HSE06 on r2SCAN+rVV10 geometries gives a substrate-free HfO2 film 6 cation layers thick, cut parallel to the (110) plane of the tetragonal P42/nmc crystal (indexed on a 3.6 × 3.6 × 5.2 Å cell, with 1 × (O added as a peroxide) on each face per 26 Å² cell) (remark: not checked against measurements; it may have no barrier to the lower form; only metastable; the k-mesh can miss a band edge) an ionisation energy (mean of both faces) of 8.30 eV, an electron affinity (mean of both faces) of 2.63 eV and a calculated band gap (counting any surface states) of 5.67 eV.

one-shot HSE06 on r2SCAN+rVV10 orbitals and geometries gives an m-Hf0.5Zr0.5O2 (100) slab in vacuum (P21/c, 6 cation layers) (Hf and Zr in alternate planes, with 2 HF taken up on each face per 27 Å² cell) (remark: this method missed its lab check; sensitive to the arrangement of H; the k-mesh can miss a band edge) an ionisation energy (from the bulk band edge, mean of both faces) of 8.67 eV.

one-shot HSE06 on r2SCAN+rVV10 orbitals and geometries predicts that a free-standing ZrO2 slab (parent phase: polar orthorhombic Pca21, orientation: (111), cation layers: 8) (polar axis c, with 1 × (OH⁻ added on the positive face and H⁺ added on the negative face) per 46 Å² cell) (remark: not checked against measurements; sensitive to the arrangement of H; the k-mesh can miss a band edge) has an ionisation energy (polarization's positive face) of 7.29 eV, an ionisation energy (polarization's negative face) of 6.75 eV, an electron affinity (polarization's positive face) of 2.08 eV, an electron affinity (polarization's negative face) of 1.54 eV and a calculated band gap (counting any surface states) of 5.21 eV.